Calculations on the reaction O-H* + HfCpCl3 → O-HfCl3* + CpH (HfCpCl3 = trichloro(cyclopentadienyl)hafnium) on OH- and NH-terminated β-Si$_3$N$_4$(0001) (6.0 OH/nm², 6.0 NH/nm²) (supercell area 1.50 nm², p$_{gas}$ = 10 Pa) with transition-state theory on ωB97M-V//r2SCAN+rVV10 (remark: r2SCAN+rVV10 missed its lab check on sticking probabilities; includes a surface proton's move; the slab has a lower form; with estimated vibrations) yield a lg(r$_{net}$ / s⁻¹) per site, competing pathways excluded, T = 150 °C of -9.4, a lg(r$_{net}$ / s⁻¹) per site, competing pathways excluded, T = 250 °C of -7.7, a lg(r$_{net}$ / s⁻¹) per site, competing pathways excluded, T = 350 °C of -6.8 and a lg(r$_{net}$ / s⁻¹) per site, competing pathways excluded, T = 450 °C of -6.0.
With transition-state theory on r2SCAN+rVV10, we obtain for the reaction Ru(PhEt)(Et-chd) → Ru(Et-chd)* + PhEt* (Ru(PhEt)(Et-chd) = (1-ethyl-1,4-cyclohexadiene)(ethylbenzene)ruthenium) on bare (111) face of platinum (supercell area 1.07 nm², p$_{gas}$ = 10 Pa) (remark: this method missed its lab check on sticking probabilities; a higher saddle may lie on the way; an upper limit; crowded by its periodic images; its electronic state is in doubt; no saddle was found; the adsorbed molecule has a nearly broken bond) a lg(r$_{net}$ / s⁻¹) per site, competing pathways excluded, T = 150 °C of 4.2, a lg(r$_{net}$ / s⁻¹) per site, competing pathways excluded, T = 250 °C of 4.1, a lg(r$_{net}$ / s⁻¹) per site, competing pathways excluded, T = 350 °C of 4.1 and a lg(r$_{net}$ / s⁻¹) per site, competing pathways excluded, T = 450 °C of 4.0.